Calculated properties

Si(111), with one H on each top Si atom, etch step (*Si)SiCl3 + H2O(g) → *SiH + SiCl3(OH)(g) (H2O breaking the last Si-Si back bond), 1.15 nm² cell by transition-state theory on r2SCAN+rVV10 (remark: this method missed its lab check on barriers) → log10 of the rate of crossing the barrier in s⁻¹ (from the gas at 1 Torr, per free site, 25 °C) -23.1, log10 of the rate of crossing the barrier in s⁻¹ (from the gas at 1 Torr, per free site, 250 °C) -12.2, log10 of the rate of crossing the barrier in s⁻¹ (from the gas at 1 Torr, per free site, 600 °C) -6.2, log10 of the rate constant of crossing the barrier in s⁻¹ (from the adsorbed state, 25 °C) -18.0, log10 of the rate constant of crossing the barrier in s⁻¹ (from the adsorbed state, 250 °C) -6.0